At the RPBE on rescaled r²SCAN geometries level, a free-standing 3.11 nm thick (110) film of copper dialuminide in #140 (29-layer slab, Al-terminated on both sides, outermost Al–Al interlayer spacing 1.35 Å before relaxation, ordered N adlayer on the top surface at 4.9 atoms/nm²) (remark: not checked against measurements) shows a [E(slab + n N) − E(slab) − (n/2) E(N2)]/n without ZPE of -0.52 eV.
According to RPBE on rescaled r²SCAN geometries, a free-standing 0.87 nm thick (111) film of titanium disilicide in #70 (cell setting a shortest and c longest, 14 layers thick, Si termination top and bottom with the cut 0.28 Å above the next Si layer, ordered adsorbed N at 4.4 nm⁻² on the top side only) (remark: not checked against measurements; for the clean film: partly reconstructed from the ideal cut) has a [E(slab + n N) − E(slab) − (n/2) E(N2)]/n without ZPE of -0.85 eV.